Calculated properties

## corundum (Al2O3), C_O-Cu_i complex, charge +1, spin 1, about C1 symmetry, nucleus: O with 4 Al at 1.85 to 2.15 Å and 1 Cu at 1.98 Å, 2.88 Å from the atom with the most spin
DFT-HSE06 results
isotropic ¹⁷O hyperfine coupling a: -19.0 MHz
axial ¹⁷O hyperfine coupling b (A∥ = a + 2b): -6.55 MHz
quadrupole coupling eQVzz/h of ¹⁷O: 1.39 MHz
field-gradient asymmetry η: 0.22
net spin on the atom (in its Voronoi cell): 0.067 electrons
net s spin on the atom (in its PAW sphere): 0.005 electrons

## monoclinic HfO2, F_O-La_Hf complex, charge -1, spin 1/2, on the O site with 3 Hf at a mean 2.08 Å, about C1 symmetry, nucleus: O with 4 Hf at 2.12 to 2.29 Å, 2.12 Å from the atom with the most spin
DFT-HSE06 results
remark: this charge is never the stable one
isotropic ¹⁷O hyperfine coupling a: -3.91 MHz
axial ¹⁷O hyperfine coupling b (A∥ = a + 2b): -7.17 MHz
quadrupole coupling eQVzz/h of ¹⁷O: 0.36 MHz
field-gradient asymmetry η: 0.75
net spin on the atom (in its Voronoi cell): 0.089 electrons
net p spin on the atom (in its PAW sphere): 0.021 electrons